Simulation summary

the gas-phase dissociative electron attachment e⁻ + InMe2(NHtBu) → InMe(NHtBu)⁻ + CH3 was studied in ωB97M-V//ωB97X-D3(BJ) (remark: not checked against measurements), where its thermochemical threshold energy at 0 K equals 1.18 eV.
Within r2SCAN-D4//ωB97X-D3(BJ), the gas-phase dissociative electron attachment e⁻ + AlHEt2 → AlEt2 + H⁻ (remark: not checked against measurements) is found to have a thermochemical threshold energy at 0 K of 2.75 eV.
the dissociative attachment process e + CFCl → Cl + CF⁻ in the gas phase was studied in ωB97M-V//ωB97X-D3(BJ) (remark: not checked against measurements), where its thermochemical threshold energy at 0 K equals 3.01 eV.
the gas-phase dissociative electron attachment e⁻ + Ir(C5Me5) → Ir⁻ + C5Me5 was studied in PBE0-D3(BJ)//ωB97X-D3(BJ) (remark: not checked against measurements; a ground state's spin is unsure), where its thermochemical threshold energy at 0 K equals 1.60 eV.